Calculated properties

## trigonal NpIn2Ba3O9 (space group #164), 237Np Mössbauer spectrum
r²SCAN results
δ(Np) relative to NpAl2: -62 mm/s

## tetragonal PtRuLaGe2 (space group #129)
r²SCAN results
real relative permittivity (n² − k²) at 633 nm: -0.32
imaginary dielectric function ε_2(633 nm): 19

## cubic Eu4LiB3N6 (space group #229)
r²SCAN results
spectral reflectance R(λ) at 450 nm: 10 %
spectral reflectance R(λ) at 550 nm: 10 %
spectral reflectance R(λ) at 633 nm: 15 %
spectral reflectance R(λ) at 650 nm: 16 %

## normal spinel Mg2TiO4 (space group Fd-3m)
r²SCAN results
electron effective mass for density of states calculations: 17 m0
conduction band effective density of states N_c at 300 K: 1.8e+21 per cm³
E_CB2 − E_CB1: 0.00 eV
hole effective mass m_h*: 2.9 m0
m_dh*: 13 m0
N_v at 300 K: 1.2e+21 per cm³

## monoclinic C13H9BrF3N (space group #11)
r²SCAN+rVV10 results
V_zz(N): -8.69 ×10²¹ V/m²
N quadrupolar asymmetry parameter η_Q: 0.10
absolute value of eQV_zz/h at the nitrogen nucleus: 4.30 MHz
maximum nitrogen nuclear quadrupole resonance (NQR) frequency: 3.33 MHz
V_zz(Br): 76.0 ×10²¹ V/m²
Br quadrupolar asymmetry parameter η_Q: 0.15

## monoclinic Mn5Co3O16 (space group #8)
r²SCAN+U results
electron effective mass for density of states calculations: 4.5 m0
conduction band effective density of states N_c at 300 K: 2.4e+20 per cm³
separation between the lowest conduction band and the next one of the same spin: 0.28 eV
separation between the spin-up and spin-down conduction band minima: 0.05 eV
hole effective mass m_h*: 6.2 m0
m_dh*: 3.4 m0

## trigonal Sn3SeS2 (space group #164)
r²SCAN+rVV10 results
real relative permittivity (n² − k²) at 633 nm: 20
imaginary dielectric function ε_2(633 nm): 31

## monoclinic AgNa2SbCl8 (space group #10)
r²SCAN+rVV10 results
occupied Cl 3p band center relative to the valence band maximum: -3.18 eV

## rhombohedral Ho3NdNa4Te8 (space group #166)
r²SCAN+rVV10 results
in-plane (ab) hole effective mass: 0.37 m0
m_h* along c: 2.3 m0

## orthorhombic Ir3Rh2Fe3 (space group #47)
r²SCAN results
volume: 13.4 Å^3/atom

## YMgAgGa (space group F-43m)
r²SCAN results
ratio of absorption cross-section to particle volume for a small sphere suspended in water at wavelengths of 400 to 700 nm: 14 μm²/μm³
ratio of absorption cross-section to particle volume for a small sphere suspended in water at wavelengths of 700 to 1350 nm: 5.8 μm²/μm³

## orthorhombic ZnRu2B (space group #63)
r²SCAN results
elastic stiffness constant C11: 387 GPa
elastic stiffness constant C12: 172 GPa
elastic stiffness constant C13: 164 GPa
elastic stiffness constant C22: 312 GPa
elastic stiffness constant C23: 185 GPa
elastic stiffness constant C33: 444 GPa